{"formula": "Ti₃Pd₄", "sg": "No. 148", "xc": "r²SCAN", "electronic density of states at the Fermi level N(E_F) [per eV per atom]": 0.80}